ZrP (R3m), neutral P vacancy (site 2 of 2), 28-atom cell, P-rich / DFT (PBEsol) / formation energy: 3.77 eV
Al₃Ga₃N₅P (Pm), neutral V_{N} center (site 4 of 5), 24-atom cell, μi = μi(pure element) / DFT (PBEsol) / formation energy: 3.03 eV
Al₃Cu₂NiHf₂Sc (Amm2), neutral V_{Cu} center, 36-atom cell, μi = μi(pure element) / MACE-MPA-0 (machine-learned potential) / formation energy: 1.51 eV
ordered Y₄Ge₂.₅Sn₀.₅ (I-4), neutral V_{Ge} center (site 1 of 2), 28-atom cell, μi = μi(pure element) / DFT (PBEsol) / formation energy: 3.17 eV
InB₄PSb₄ (I-4), neutral Sbᵢ center, 30-atom cell, μi = μi(pure element) / LAK (remark: doubtful: it includes the strain energy of another functional's geometry) / formation energy: 6.37 eV
GaCu₂LaGe (I4mm), neutral V_{Cu} center, 25-atom cell, μi = μi(pure element) / HSE06 hybrid DFT (remark: doubtful: it includes the strain energy of another functional's geometry) / formation energy: 1.15 eV
Cu₃SrO₄ (Cmmm), neutral Cuᵢ center, 32-atom cell, μi = μi(pure element) / HSE06 hybrid DFT (remark: doubtful: it includes the strain energy of another functional's geometry) / formation energy: 2.60 eV
Ir₂RuY₄ (R-3m), neutral Y_{Ru} center, 28-atom cell, μi = μi(pure element) / vdW-DF (remark: doubtful: it includes the strain energy of another functional's geometry) / formation energy: 2.58 eV
ordered Sc₀.₂₅Ga₀.₅Al₀.₂₅N (Cmmm), neutral V_{Sc} center, 32-atom cell, μi = μi(pure element) / BLYP (remark: doubtful: it includes the strain energy of another functional's geometry) / formation energy: 7.21 eV
W₃TaSe₆Te₂ (P-6m2), neutral V_{W} center (next to 6 Se), 36-atom cell, μi = μi(pure element) / r2SCAN+SOC (remark: doubtful: it includes the strain energy of another functional's geometry) / formation energy: 4.49 eV
Ni₄MnCa₂As₃ (P-4m2), neutral Hᵢ center, 30-atom cell, μi = μi(pure element) / PET-OMat-S (machine-learned potential) (remark: not the ground state) / formation energy: -0.35 eV
SnCd₄S₄Se (Cm), neutral V_{S} center (site 1 of 4), 30-atom cell, μi = μi(pure element) / DFT (PBEsol) / formation energy: 2.59 eV
ZnCuIrY₃Mg₃ (P3), neutral V_{Mg} center, 27-atom cell, μi = μi(pure element) / r2SCAN meta-GGA / formation energy: 1.58 eV
AlZn₂SrSi (I4mm), neutral V_{Al} center, 25-atom cell, μi = μi(pure element) / OFR2 (remark: doubtful: it includes the strain energy of another functional's geometry) / formation energy: 1.41 eV
GaNbTiC (P-6m2), neutral V_{Ga} center (next to 6 Ga and 6 Ti), 32-atom cell, μi = μi(pure element) / SG4 (remark: doubtful: it includes the strain energy of another functional's geometry) / formation energy: 3.11 eV
AuPdPtMg (Pmmm), neutral Pd_{Pt} center, 32-atom cell, μi = μi(pure element) / DFT (PBEsol) / formation energy: -0.02 eV